DFT results

[r2SCAN meta-GGA] TlBaSnTaO6 [F-43m]: electron effective mass = 0.38 m₀
[r2SCAN+U] Na3Ni2SbO6 [C2/m]: net spin moment = 0.00 μB per atom
[HSE06 hybrid DFT] MgBeSi2N4 [Pc]: theoretical band gap E_g = 6.33 eV
[r2SCAN+rVV10] HfZnAs2 [I-42d]: shear modulus G = 15 GPa, E = 43 GPa
[the study of doping limits (r2SCAN+rVV10, against HSE06's band edges)] RbTlIn2Te4 [P4/mcc]: p-type Fermi-level pinning energy above the valence-band maximum = -0.05 eV, E_CBM − E_pin for n-type doping = 0.17 eV
[r2SCAN+rVV10] NaPtIn2 [Fm-3m]: shear modulus G = 30.1 GPa, E = 81 GPa
[r2SCAN meta-GGA] (2-1-12) Ni6V2O9 surface [P-31m]: surface energy γ = 1.12 J m⁻²
[r2SCAN meta-GGA] Mg5PtV12O36 [P-1], spin polarisation off: volume per atom = 11.3 Å3/atom
[r2SCAN meta-GGA] pyrochlore LHO [Fd-3m], He_i center: binding energy of an extra helium atom to the host lattice = -0.92 eV, V(host + one He atom) − V(host) = 2.8 Å^3, ΔM_tot of the cell on adding one He atom = 0.00 Bohr magnetons
[r2SCAN+rVV10] bismuth sesquioxide (Bi2O3) [Fd-3m]: formation energy from the elements = -1.30 eV atom⁻¹; vs lab value: Bi2O3 (P21/c): formation enthalpy = -138 kcal/mol (298 K)
[HSE06 hybrid DFT] Be2Ga5P5Se2 [Imm2]: formation energy from the elements = -0.61 eV atom⁻¹
[DFT (PBEsol)] (11-20) CaRh2Zn3 surface [P6/mmm]: E_vac − E_F = 4.24 eV
[r2SCAN meta-GGA] Mg14ZnO15 [I4/m]: formation energy from the elements = -2.88 eV atom⁻¹
[r2SCAN meta-GGA] Ta5Si3B [P63/mcm]: net spin moment = 0.00 μB per atom
[G₀W₀@r2SCAN (with r2SCAN's spin-orbit coupling added)] Mg3Te2I2 [R-3m]: theoretical E_g^dir (G0W0+SOC) = 3.33 eV, theoretical direct QP gap minus fundamental QP gap (G_0W_0, SOC included) = 0.91 eV
[r2SCANh] MnZn5Sn5SiSb3As9 [P1]: maximum local magnetic moment = 4.28 Bohr magnetons, saturation magnetization = 0.00 T